Task: estimate the HSE06 on r2SCAN geometries result for an In atom (bonded to 5 O; 3.20 Å from the defect) at an O vacancy holding two H (charge +2; as one H on metal and a hydroxyl; the missing O was bonded to 3 In and 1 Ga; nearest metals Ga at 1.7 Å, In at 2.3 Å, In at 2.6 Å, In at 2.9 Å and In at 3.3 Å) in a-InGaZnO (In:Ga:Zn = 3:1:1) (remark: such values missed their lab check, which had only other elements; a learned potential made the glass).
Answer: quadrupole coupling C_Q of ¹¹⁵In 253 MHz

Task: estimate the r2SCAN meta-GGA result for an In atom (bonded to 5 O; 2.84 Å from the defect) at an O vacancy (charge +2; the missing O was bonded to 2 In and 1 Ga; nearest metals Ga at 2.0 Å, In at 2.4 Å, Zn at 2.8 Å, Ga at 2.8 Å and In at 2.8 Å) in a-InGaZnO$_4$ at a low density of 4.75 g/cm³ (remark: such values missed their lab check, which had only other elements; a learned potential made the glass; includes a lasting rearrangement of the glass).
Answer: quadrupole coupling C_Q of ¹¹⁵In 361 MHz and field-gradient asymmetry η 0.59

Task: estimate the r2SCAN meta-GGA result for an In atom (bonded to 6 O; 3.46 Å from the defect) at an O vacancy (charge 0; the missing O was bonded to 1 Ga and 3 Zn; nearest metals Zn at 1.5 Å, Zn at 1.6 Å, Zn at 1.6 Å, Ga at 2.7 Å and In at 3.5 Å) in a-InGaZnO (In:Ga:Zn = 1:2:1) (remark: such values missed their lab check, which had only other elements; a learned potential made the glass; the sign means little, as η is near 1).
Answer: quadrupole coupling C_Q of ¹¹⁵In -98 MHz and field-gradient asymmetry η 0.97

Task: estimate the HSE06 on r2SCAN geometries result for an In atom (bonded to 5 O; 3.39 Å from the defect) at an O vacancy (charge 0; the missing O was bonded to 1 In, 1 Ga and 2 Zn; nearest metals Ga at 1.8 Å, Zn at 1.9 Å, Zn at 2.4 Å, In at 2.5 Å and In at 3.4 Å) in amorphous In-Ga-Zn oxide (In:Ga:Zn = 3:1:2) (remark: such values missed their lab check, which had only other elements; a learned potential made the glass).
Answer: quadrupole coupling C_Q of ¹¹⁵In 209 MHz

Task: estimate the HSE06 on r2SCAN geometries result for an In atom (bonded to 6 O; 3.94 Å from the defect) at an O vacancy holding one H (charge +1; as H on metal; the missing O was bonded to 2 Ga and 1 Zn; nearest metals Ga at 1.9 Å, Zn at 1.9 Å, Ga at 2.4 Å, Ga at 2.4 Å and Ga at 3.4 Å) in a-InGaZnO (In:Ga:Zn = 2:1:1) (remark: such values missed their lab check, which had only other elements; a learned potential made the glass).
Answer: quadrupole coupling C_Q of ¹¹⁵In -191 MHz

Q: What does r2SCAN with semicore states give for an In atom (bonded to 4 O at 1.99 to 2.12 Å) in a-InGaZnO (In:Ga:Zn = 4:2:3) (defect-free, quenched sample 3) (remark: such values missed their lab check, which had only other elements; a learned potential made the glass)?
A: The quadrupole coupling C_Q of ¹¹⁵In is -305 MHz.

Q: What does r2SCAN meta-GGA give for an In atom (with a share of the trapped electrons; neighbours O at 2.10, 2.17, 2.24 and 2.29 Å; nearest metal In at 2.92 Å; 1.67 Å from the defect) at an O vacancy holding one H (charge -1; as H on metal; the missing O was bonded to 3 In and 1 Ga; nearest metals In at 1.6 Å, In at 1.7 Å, In at 2.5 Å, In at 3.3 Å and In at 3.4 Å) in a-InGaZnO (In:Ga:Zn = 4:1:1) (remark: such values missed their lab check, which had only other elements; a learned potential made the glass; it may ionize in a larger cell; metals trap two of the electrons, and in HSE06 such forms are almost never as stable as charge +1; the sign means little, as η is near 1)?
A: The quadrupole coupling C_Q of ¹¹⁵In is 249 MHz and the field-gradient asymmetry η is 0.95.

Q: What does LAK on r2SCAN geometries give for an In atom (bonded to 6 O; to 5 O without the defect; 3.84 Å from the defect) at an O vacancy (charge +2; the missing O was bonded to 4 In; nearest metals In at 2.2 Å, In at 2.3 Å, In at 2.3 Å, In at 2.7 Å and In at 3.6 Å) in amorphous In$_2$O$_3$ (remark: such values missed their lab check, which had only other elements; a learned potential made the glass; includes a lasting rearrangement of the glass; the sign means little, as η is near 1)?
A: The quadrupole coupling C_Q of ¹¹⁵In is -189 MHz.

Task: estimate the r2SCAN meta-GGA result for an In atom (with a share of the trapped electrons; neighbours O at 2.08, 2.14, 2.17 and 2.50 Å; nearest metal Ga at 2.55 Å; 2.19 Å from the defect) at an O vacancy (charge 0; the missing O was bonded to 1 In and 2 Ga; nearest metals Ga at 1.6 Å, In at 2.2 Å, Ga at 3.1 Å, Ga at 3.7 Å and In at 3.8 Å) in amorphous In-Ga oxide (In:Ga = 1:1) (remark: such values missed their lab check, which had only other elements; a learned potential made the glass).
Answer: quadrupole coupling C_Q of ¹¹⁵In -346 MHz and field-gradient asymmetry η 0.11

Q: What does HSE06 on r2SCAN geometries give for an In atom (bonded to 4 O and 1 H; to 5 O without the defect; 1.93 Å from the defect) at an O vacancy holding one H (charge +1; as H on metal; the missing O was bonded to 3 In; nearest metals In at 1.9 Å, In at 2.2 Å, In at 2.8 Å, In at 3.3 Å and In at 3.6 Å) in a-InGaZnO (In:Ga:Zn = 10:1:1) (remark: such values missed their lab check, which had only other elements; a learned potential made the glass)?
A: The quadrupole coupling C_Q of ¹¹⁵In is 294 MHz.

Q: What does HSE06 on r2SCAN geometries give for an In atom (bonded to 5 O at 2.05 to 2.59 Å) in amorphous indium zinc oxide with an atomic In:Zn ratio of 1:2 (defect-free, quenched sample 2) (remark: such values missed their lab check, which had only other elements; a learned potential made the glass)?
A: The quadrupole coupling C_Q of ¹¹⁵In is 297 MHz.

Q: What does HSE06 on r2SCAN geometries give for an In atom (bonded to 6 O; 3.59 Å from the defect) at an O vacancy (charge +2; the missing O was bonded to 2 In and 2 Ga; nearest metals Ga at 2.2 Å, In at 2.6 Å, In at 2.7 Å, Ga at 2.7 Å and Ga at 3.4 Å) in amorphous indium gallium oxide with an atomic In:Ga ratio of 2:1 (remark: such values missed their lab check, which had only other elements; a learned potential made the glass)?
A: The quadrupole coupling C_Q of ¹¹⁵In is -168 MHz.

Q: What does LAK on r2SCAN geometries give for an In atom (bonded to 6 O; 3.17 Å from the defect) at interstitial H (charge -1; as a hydroxyl; nearest metals Zn at 2.6 Å, In at 2.6 Å, Zn at 3.0 Å, In at 3.0 Å and In at 3.2 Å) in amorphous In-Ga-Zn oxide (In:Ga:Zn = 5:1:3) (remark: such values missed their lab check, which had only other elements; a learned potential made the glass; it may ionize in a larger cell; metals trap two of the electrons, and in HSE06 such forms are almost never as stable as charge +1; includes a lasting rearrangement of the glass)?
A: The quadrupole coupling C_Q of ¹¹⁵In is 178 MHz.